According to PBEsol, a neutral Al vacancy (site 3 of 3) in Ba2Ag3InAl4 (P-4m2) (30-atom cell) has a density of states within about 0.4 eV of the Fermi energy of 0.563 states/eV per atom.

At the PBEsol level, a (110)-oriented film of MnNi2Al3 (thickness of about 8 Å, with substitution of the outermost Al by Zn) shows an E_vac − E_F of 4.75 eV.